Computed values

Task: estimate the r²SCAN+D3(BJ)-ATM result for ZrPtS4 (P2/m) (-1.6% biaxial strain in the (100) plane).
Answer: volume 20.5 Å³/atom

Q: What does DFT-PBEsol give for ZrWO<sub>5</sub> (Pmn2<sub>1</sub>) (ε<sub>biax</sub> = +3.6% in the (010) plane, all other strains zero)?
A: The mean distance to the nearest neighbour is 1.916 Å, the shortest distance from O to its first shell of neighbours is 1.778 Å and the longest distance from O to its first shell of neighbours is 2.114 Å.